Computed values

ZrO$_2$($\bar{1}$11) (monoclinic, clean surface), surface Zr atom (bonded to 6 O, and to N of the adsorbate; 1.4 Å below the adsorbate-free surface's top heavy atom; one of 2 alike) beside intact adsorbed benzotriazole, coverage 0.75 per nm² / PBEsol ΔSCF on r²SCAN+rVV10 geometries (remark: its lab check passed, but had no case like this; its calibration, in a metal, may not carry over; less sure for a transition metal in a compound) / Zr 3d5/2 BE (vs. E$_{vac}$ of the adsorbate-free surface, one-point calibration to experiment): 186.48 eV